crystal & symmetry & method & remark & mixing enthalpy with respect to C2/m Cd$_2$Sn$_3$O$_8$ and C2/m Zn$_2$Sn$_3$O$_8$ [meV per atom] \\
\hline
monoclinic ZnCdSn$_3$O$_8$ & Cm & AM05 & doubtful: the cell and its end members may not have kept one structure & 7.411 \\